DFT results

SnGe4C [P3m1], neutral C vacancy, 24-atom cell, from the pure elements
functional: PET-OMat-S (machine-learned potential)
defect formation energy: -2.4 eV